Calculated properties

wurtzite GaN (P63mc), Si on Ga's site next to interstitial N, charge +1, Cs symmetry, local vibrational mode: the 8th highest of 11, in a phonon gap by r2SCAN meta-GGA (remark: its lab check passed, but had no case like this) => isotope shift of the harmonic wavenumber (¹⁵N in place of ¹⁴N at the defect's N) -4.6 cm-1, isotope shift of the harmonic wavenumber (³⁰Si in place of ²⁸Si at the defect's Si) -1.4 cm-1
baddeleyite (ZrO2), Ga atom occupying a Zr lattice site adjacent to a Si atom occupying a Zr lattice site (Ga_Zr–Si_Zr), charge -1, C1 symmetry, local vibrational mode: the 2nd highest of 3 by r2SCAN meta-GGA (remark: its lab check passed, but had no case like this) => isotope shift of the harmonic wavenumber (³⁰Si in place of ²⁸Si at the defect's Si) -8.2 cm-1
cubic GaSb, Si atom occupying a Sb lattice site adjacent to a vacancy on the Sb sublattice (Si_Sb–V_Sb), charge 0, C1 symmetry, local vibrational mode: the 2nd highest of 3 by r2SCAN meta-GGA => isotope shift of the harmonic wavenumber (³⁰Si in place of ²⁸Si at the defect's Si) -9.7 cm-1
4H-SiC, S atom occupying a Si lattice site (S_Si), 4H polytype, charge +2, C3v symmetry, local vibrational mode: the 3rd highest of 3, mostly of atoms other than the defect's S, in a phonon gap by r2SCAN meta-GGA (remark: its lab check passed, but had no case like this) => isotope shift of the harmonic wavenumber (³⁴S in place of ³²S at the defect's S) -1.5 cm-1, isotope shift of the harmonic wavenumber (¹³C in place of ¹²C at a C 1.80 Å from the defect's S) -17.3 cm-1
cubic InP (#216), C atom occupying a P lattice site adjacent to a P-on-In antisite (C_P–P_In), charge +1, C3v symmetry, local vibrational mode: the 7th highest of 8 found about its light atoms, in a phonon gap by r2SCAN meta-GGA (remark: its lab check passed, but had no case like this; further local modes may be missing) => isotope shift of the harmonic wavenumber (¹³C in place of ¹²C at the defect's C) -0.6 cm-1
alpha-quartz GeO2 (#152), N atom occupying an O lattice site adjacent to a P atom occupying a Ge lattice site (N_O–P_Ge), charge 0, C1 symmetry, local vibrational mode: the 3rd highest of 7, shared by the defect's P and N, in a phonon gap by r2SCAN meta-GGA (remark: its lab check passed, but had no case like this) => isotope shift of the harmonic wavenumber (¹⁵N in place of ¹⁴N at the defect's N) -8.3 cm-1
CuAu-I ordered InGaAs2 (P-4m2), Sn on In's site next to interstitial H, In and Ga in alternate (001) planes (the real alloy is mostly random), charge 0, Cs symmetry, local vibrational mode: the 3rd highest of 3, a bend or wag of H across its bond to Sn by r2SCAN meta-GGA => isotope shift of the harmonic wavenumber (D in place of the defect's H) -188.5 cm-1, harmonic H/D wavenumber ratio (D in place of the defect's H) 1.402
HfO2 (Pca21), C on O's site next to interstitial H, charge +1, at a 3-fold site of O, C1 symmetry, local vibrational mode: the 3rd highest of 4, a bend or wag of H across its bond to C by r2SCAN meta-GGA => isotope shift of the harmonic wavenumber (¹³C in place of ¹²C at the defect's C) -11.9 cm-1
orthorhombic Si2N2O (#36), C atom occupying a N lattice site adjacent to a N-on-O antisite (C_N–N_O), charge +2, C1 symmetry, local vibrational mode: the highest of 2, mainly a stretch of N-C by r2SCAN meta-GGA (remark: its lab check passed, but had no case like this) => isotope shift of the harmonic wavenumber (¹⁵N in place of ¹⁴N at the defect's N) -19.7 cm-1, isotope shift of the harmonic wavenumber (¹³C in place of ¹²C at the defect's C) -30.6 cm-1, isotope shift of the harmonic wavenumber (³⁰Si in place of ²⁸Si at a Si 1.77 Å from the defect's N) -0.9 cm-1
cubic Y2O3 (#206), Si atom occupying an Y lattice site adjacent to a Zr atom occupying an Y lattice site (Si_Y–Zr_Y), charge 0, C1 symmetry, local vibrational mode: the highest of 3 by r2SCAN meta-GGA (remark: its lab check passed, but had no case like this) => isotope shift of the harmonic wavenumber (³⁰Si in place of ²⁸Si at the defect's Si) -10.0 cm-1, isotope shift of the harmonic wavenumber (¹⁸O in place of ¹⁶O at an O 1.70 Å from the defect's Si) -12.6 cm-1
cubic BAs, C atom occupying an As lattice site adjacent to an interstitial H atom (C_As–H_i), charge -1, C3v symmetry, local vibrational mode: the 3rd highest of 7 found about its light atoms, 2-fold degenerate by r2SCAN meta-GGA (remark: further local modes may be missing) => isotope shift of the harmonic wavenumber (¹³C in place of ¹²C at the defect's C) -20.4 cm-1
zinc-blende SiGe, P atom occupying a Ge lattice site adjacent to an interstitial O atom (P_Ge–O_i), an ordered alloy, charge -1, C2v symmetry, local vibrational mode: the 8th highest of 8, in a phonon gap by r2SCAN meta-GGA (remark: its lab check passed, but had no case like this) => isotope shift of the harmonic wavenumber (¹⁸O in place of ¹⁶O at the defect's O) -4.1 cm-1
zinc-blende GaAs, Ga-on-As antisite adjacent to a N atom occupying an As lattice site (Ga_As–N_As), charge -1, Cs symmetry, local vibrational mode: the 2nd highest of 3 by r2SCAN meta-GGA (remark: a nearby empty level may soften the modes too much; the cell may be too small) => isotope shift of the harmonic wavenumber (¹⁵N in place of ¹⁴N at the defect's N) -14.3 cm-1
wurtzite ZnO (#186), Ag atom occupying a Zn lattice site adjacent to a S atom occupying an O lattice site (Ag_Zn–S_O), charge 0, nearly C3v symmetry, local vibrational mode: the highest of 3, mainly a stretch of Ag-S, in a phonon gap by r2SCAN meta-GGA (remark: its lab check passed, but had no case like this) => isotope shift of the harmonic wavenumber (³⁴S in place of ³²S at the defect's S) -8.1 cm-1
wurtzite AlN (P63mc), C on N's site next to C on N's site, charge +4, Cs symmetry, local vibrational mode: the only one, mainly a stretch of C-C by r2SCAN meta-GGA => isotope shift of the harmonic wavenumber (¹³C in place of ¹²C at both of the defect's C) -72.0 cm-1
A-type La2O3, Al atom occupying a La lattice site adjacent to a vacancy on the O sublattice (Al_La–V_O), charge -1, at a 4-fold site of O, C1 but nearly Cs symmetry, local vibrational mode: the highest of 2 by r2SCAN meta-GGA (remark: its lab check passed, but had no case like this) => isotope shift of the harmonic wavenumber (¹⁸O in place of ¹⁶O at an O 1.84 Å from the defect's Al) -6.0 cm-1